With PBEsol, we obtain for Hg3Zn3S4Se2 (space group Pmm2) a theoretical gap between filled and empty levels of 0.024 eV.